{"formula": "BaSrO₈", "sg": "P2/m, no. 10", "case": "1 + 1 superlattice", "xc": "DFT-PBEsol", "mean nearest-neighbour (NN) distance of strontium for a coordination number of 10 [angstrom]": 2.594, "mean nearest-neighbour (NN) distance of barium for a coordination number of 10 [angstrom]": 2.718}